{"formula": "cubic AuGe63", "sg": "P-43m, cubic", "xc": "r²SCAN", "shear elastic modulus [GPa]": 40, "Young modulus [GPa]": 100}
{"formula": "BaZnGa", "sg": "Imm2", "xc": "r2SCAN+rVV10", "shear elastic modulus [GPa]": 17, "Young modulus [GPa]": 44}